First-principles data

formula, symmetry, system, method, remark, result
4H-SiC(112̄0)/SiO₂ interface structure, -, "Si atom (bonded to 1 N at 1.76 Å, 1 O at 1.79 Å and 2 C at 1.80 to 1.82 Å; bonded to the added N; 0.9 Å into the 4H-SiC from the interface) at N on C's site with added H (charge +2; 0.5 Å into the 4H-SiC from the interface) in a stack", PBEsol ΔSCF on HSE06 geometries, atoms' shifts narrowly missed their lab check; one small model of the interface; the frozen core made Si's shifts 12% too large in test molecules, Si 2p CLS vs. the mean BE inside defect-free 4H-SiC 2.49 eV; initial-state Si 2p CLS vs. the mean line of the defect-free 4H-SiC interior 2.19 eV; final-state term of ΔBE(Si 2p) vs. avg. BE inside defect-free 4H-SiC 0.30 eV
amorphous indium gallium oxide with an atomic In:Ga ratio of 1:1, -, "O atom (bonded to 3 In and 1 Ga; to 2 In and 1 Ga without the defect; 2.74 Å from the defect) at interstitial H (charge -1; as H on metal; nearest metals In at 1.8 Å, In at 2.0 Å, Ga at 3.1 Å, Ga at 3.5 Å and Ga at 3.7 Å)", r2SCAN meta-GGA, "not checked against measurements; a learned potential made the glass; usually not the lowest form at this charge; without the cell's charged background, about 0.2 eV higher per unit of positive charge; with the core hole its sign may differ", "O 1s binding energy shift in the initial-state approximation, relative to the O mean in the pristine film 0.29 eV; initial-state oxygen 1s core-electron binding energy minus that of the same atom without the defect 0.08 eV"
monoclinic hafnia, P2₁/c, "complex of a tin atom occupying a hafnium lattice site and a lutetium atom occupying a hafnium lattice site, charge 0, spin 1/2, about C1 symmetry, nucleus: Lu with 7 O at 2.13 to 2.39 Å, part of the defect, 4.5 Å from the atom with the most spin", HSE06 hybrid DFT, the isotropic part lacks core polarization, Fermi contact hyperfine coupling of ¹⁷⁵Lu 47.2 MHz; anisotropic ¹⁷⁵Lu hyperfine constant b (A∥ = a + 2b) 13.8 MHz
antipolar orthorhombic (Pbca) ZrO₂ co-doped with 6.25 cat.% Ca and 6.25 cat.% W, -, "no applied stress, one SQS realization with cell contents Zr₂₈Ca₂W₂O₆₄", DFT-LDA, not checked against measurements, pseudocubic short-axis length 4.991 angstrom; intermediate edge length of the pseudocubic cell 5.038 angstrom; longest pseudocubic lattice parameter 5.205 angstrom
β-Ga2O3, C2/m, "Li on Ga's site next to a vacancy of O, charge +1, spin 1/2, on the Ga site with 4 O at a mean 1.84 Å and the O site with 3 Ga at a mean 1.91 Å, about C1 symmetry, nucleus: O with 3 Ga at 1.86 to 2.01 Å, 2.53 Å from the atom with the most spin", HSE06 hybrid DFT, -, a_iso(¹⁷O) -31.3 MHz; electron–nuclear dipolar coupling constant T for ¹⁷O (A∥ = A_iso + 2T) -22.8 MHz; e²qQ/h for ¹⁷O 3.22 MHz; η_EFG 0.11; local spin population from Voronoi analysis 0.129 electrons; atomic s spin population ρs (PAW sphere) 0.005 electrons
zinc-blende gallium(III) phosphide, -, potassium interstitial, DD-RSH-CAM, the carriers may be the host's own; a lower state may be missing; a further charge may be stable; this method missed its lab check, only stable charge state 1 e
"AlAs:Ge (F-43m, [Ge] = 1.4×10²¹ cm⁻³, 6.25% of the As sublattice)", -, "periodically repeated neutral dopants, lattice constants fixed at the undoped r2SCAN values, no SOC", TASK on r2SCAN geometries, not checked against measurements, number of valence-band holes per acceptor 1
reaction MoH2(EtCp)2* → MoH(EtCp)2* + H* on Mo(110), -, -, harmonic transition-state theory on r2SCAN+rVV10//rev-vdW-DF2, "the same calculation in rev-vdW-DF2 missed its lab check on barriers; an adsorbate's ring lies on the surface, and has nearly left its metal; it probably has a faster way to split", "log10 of the forward rate constant in s⁻¹ at 200 °C 11.8; log10 of the forward rate constant in s⁻¹ at 300 °C 12.1; log10 of the forward rate constant in s⁻¹ at 400 °C 12.3; log10 kb (s⁻¹ per site, unit coverages) at 300 °C 9.5"
niobium mononitride, P6̄m2, "vacancy-mediated silver diffusion, substitutional on the Nb site, paired with V_Nb", PBEsol on r2SCAN geometries, the same calculation in r2SCAN missed its lab check, activation energy of diffusion at a fixed vacancy concentration 2.15 eV
carbon-depositing step CC(O)O* → CO₂* + C* on the (100) face of rhodium, -, -, RPBE//rev-vdW-DF2, -, energy barrier for the surface reaction from the adsorbed initial state 0.34 eV
amorphous In-Ga oxide (In:Ga = 1:2), -, "O atom (neighbours Ga at 1.78 Å (which has 4 O), Ga at 1.79 Å (4 O); 3.12 Å from the defect) at an O vacancy (charge +2; the missing O was bonded to 2 In and 1 Ga; nearest metals In at 2.2 Å, In at 2.3 Å, Ga at 2.8 Å, Ga at 3.3 Å and Ga at 3.5 Å)", LAK with a full core hole on r2SCAN geometries, such values missed their lab check; a learned potential made the glass; includes a lasting rearrangement of the glass, change in oxygen K-edge X-ray absorption onset energy from that of the same atom without the defect -1.60 eV; change in oxygen K-edge X-ray absorption centroid energy from that of the same atom without the defect -0.41 eV
monoclinic ZrO2, P21/c, "Ge on Zr's site, neutral, 1e20 defects/cm³, averaged over directions", PBEsol (partly with r2SCAN force constants) + T-matrix and Boltzmann transport, the same calculation in r2SCAN missed its lab check; the host's anharmonic force constants fit less well than usual, κ_lat(200 K) 15.0 W m⁻¹ K⁻¹; κ_lat(400 K) 7.40 W m⁻¹ K⁻¹; κ_lat(600 K) 5.17 W m⁻¹ K⁻¹